| compound | symmetry | case | theory | remark | E − E_ref per 26-atom cell (ref. = spin state with local moments up to 0.09 μB and a summed moment of 0.29 μB) [eV] |
|---|---|---|---|---|---|
| WC | P-6m2 | freestanding 1.09-nm-diameter nanowire oriented along the [2-1-10] direction, 26-atom W13C13 repeat unit, competing spin configuration, largest moment 0.11 μB, sum of moments 0.09 μB | RPBE on rescaled r2SCAN geometries | functionals differ widely on its moments; its moments gain little, and may vanish with more k-points | 0.004 |